r²SCAN predicts that Zn2Pt3V in P4/mmm, #123 has an a-axis lattice constant of 2.786 angstrom, a c of 10.97 angstrom, a ρ of 14.96 g/cc, a mean nearest-neighbour (NN) spacing of 2.670 angstrom, a minimum distance from Pt to its nearest neighbors of 2.667 angstrom and a longest Pt bond length in the first coordination shell of 2.786 angstrom.